According to DFT-LDA, Sc3AlIn2N6 [Cm] (remark: doubtful: it includes the strain energy of another functional's geometry) has an energy of mixing from ScInN2 and ScAlN2 in the Cm structure of 33.39 meV/atom.